Simulation summary

## full-Heusler Fe2VGa(110) surface, terminated by Fe2VGa over Fe2VGa
DFT (r2SCAN) results
outward relaxation of surface V atoms relative to the slab center: -0.19 Å
outward relaxation of surface Ga atoms relative to the slab center: 0.07 Å
outward relaxation of surface Fe atoms relative to the slab center: 0.04 Å